First-principles data

hydroxylated m-ZrO2(-111) with 4.5 bridging OH/nm², 3-hexyne adsorbed, surface cell area 1.33 nm², p = 10 Pa by transition-state theory on optB88-vdW//r²SCAN+rVV10 (remark: not checked against measurements) → common logarithm of the fraction of sites occupied by the intact molecule at equilibrium at 250 °C, disregarding reactions -5.1
the reaction Al(C2H5)2(Cp)* → Al(C2H5)(Cp)* + C2H5* on Al-terminated θ-CuAl2(001) by RPBE//rev-vdW-DF2 (remark: the reactant is unbound in this method, so this means little) → barrier height from the adsorbed reactant to the transition state 0.12 eV
alpha-quartz silica, B_Si-F_O complex, charge -1, spin 1/2, about C1 symmetry, nucleus: B with 3 O at 1.43 to 1.44 Å and 1 F at 1.48 Å, part of the defect, 3.45 Å from the atom with the most spin by DFT-HSE06 (remark: this charge is never the stable one; in a test radical the isotropic part was over 25% off the all-electron value) → principal ¹¹B hyperfine coupling constant of smallest magnitude 3.17 MHz, ¹¹B principal hyperfine component A2 (intermediate in magnitude) 3.67 MHz, ¹¹B hyperfine tensor eigenvalue of largest magnitude 7.86 MHz, core contribution to A_iso(¹¹B) -0.68 MHz
one Mg atom on free-standing pristine monolayer h-BN, where it lands by r²SCAN+rVV10 (remark: this method missed its lab check) → d⊥ from the sheet mid-plane 3.59 Å